DFT results

monoclinic Ru<sub>2</sub>CoNiSi<sub>8</sub> (Cm, No. 8) (+2% [010] uniaxial strain) was studied in DFT-PBEsol, where its density of states within about 0.4 eV of the Fermi level equals 0.315 states/eV per atom, its energy relative to the unstrained cell equals 2.586 meV/atom and its uniaxial stress, positive in tension equals 3.124 GPa.
orthorhombic WGeNi (Amm2, No. 38) (cell parameters taken from WGeSi) was studied in DFT-PBE, where its density of states within about 0.4 eV of the Fermi level equals 0.963 states/eV per atom.
Within rev-vdW-DF2, WV3SeTe7 (Pm) (-0.5% biaxial strain in the (001) plane) is found to have a density of states within about 0.4 eV of the Fermi level of 0.648 states/eV per atom, an energy relative to the unstrained cell of 0.485 meV/atom and a mean in-plane stress, positive in tension of -0.662 GPa.
orthorhombic RhCo<sub>11</sub> (Pmm2, No. 25) (biaxially strained by +3% in the (100) plane) was studied in DFT-PBEsol, where its density of states within about 0.4 eV of the Fermi level equals 1.087 states/eV per atom, its spin polarisation near the Fermi level equals -48.03 %, its largest spin moment on one atom equals 1.693 μB, its energy relative to the unstrained cell equals 24.71 meV/atom and its mean in-plane stress, positive in tension equals 12.21 GPa.
In2AlP3 (P-3m1) (P-3m1 order with 33% unlike pairs) was studied in LAK, where its density of states within about 0.4 eV of the Fermi level equals 0.334 states/eV per atom.
Within DFT-PBEsol, InCuO (Aem2) (-3% uniaxial strain along [100]) is found to have a density of states within about 0.4 eV of the Fermi level of 0.195 states/eV per atom.
monoclinic Si<sub>3</sub>C<sub>2</sub>Ge (Cm, No. 8) was studied in vdW-DF-cx, where its density of states within about 0.4 eV of the Fermi level equals 0.136 states/eV per atom.
Within DFT (LDA), monoclinic RuCo<sub>2</sub>NiSi<sub>8</sub> (C2/m, No. 12) (12 GPa) is found to have a density of states within about 0.4 eV of the Fermi level of 0.332 states/eV per atom.
Within DFT-r2SCAN, orthorhombic PdS2 (Pbca) is found to have a density of states within about 0.4 eV of the Fermi level of 0.133 states/eV per atom.
monoclinic Y<sub>2</sub>Al<sub>2</sub>GeSi (C2/m, No. 12) (biaxially strained by +3% in the (100) plane) was studied in DFT-PBE, where its density of states within about 0.4 eV of the Fermi level equals 0.315 states/eV per atom, its energy relative to the unstrained cell equals 20.86 meV/atom and its mean in-plane stress, positive in tension equals 5.190 GPa.
trigonal W<sub>4</sub>Se<sub>5</sub>Te<sub>3</sub> (P3m1, No. 156) was studied in DFT-r2SCAN, where its density of states within about 0.4 eV of the Fermi level equals 0.385 states/eV per atom.
rhombohedral Li<sub>2</sub>NiCo<sub>3</sub>O<sub>8</sub> (R3m, No. 160) (6 GPa) was studied in DFT-PBE, where its density of states within about 0.4 eV of the Fermi level equals 0.560 states/eV per atom, its spin polarisation near the Fermi level equals 19.36 % and its largest spin moment on one atom equals 1.500 μB.